Formula, Space group, Theory, Magnetic moment [μB per atom]
CrAlB, Cmcm, r²SCAN, 0.00
BiGaO3, Cm, r²SCAN, 0.00